Computed values

Formula, System, Method, Bond length from Cu to the ligand's alcohol OH [Å], Shortest bond length from Cu to water [Å], Longest bond length from Cu to water [Å]
[Cu(C2H6O2)(H2O)2]+ in water, "distorted T-shaped, singlet, ligand bound by 1 alcohol OH, protonated at alcohol O and coordinated alcohol O; ligand, in any protonation state: ethylene glycol", B3LYP-D4/C-PCM with no outer waters, 2.257, 1.956, 1.967